## hydroxylated α-Al2O3(0001), with 15.3 bridging OH per nm², Al atom (bonded to 3 H and N, and to O of the surface) of intact adsorbed AlH3(NEtMe2), coverage 0.73 per nm²
r2SCAN ΔSCF on r2SCAN+rVV10 geometries results
remark: not checked against measurements
core-level Al 2p3/2 binding-energy shift (relative to Al bonded to 3 H and N in gaseous AlH3(NEtMe2)): -1.05 eV
initial-state part of the Al 2p3/2 shift (relative to Al bonded to 3 H and N in gaseous AlH3(NEtMe2)): 0.07 eV
final-state (screening) part of the Al 2p3/2 shift (relative to Al bonded to 3 H and N in gaseous AlH3(NEtMe2)): -1.12 eV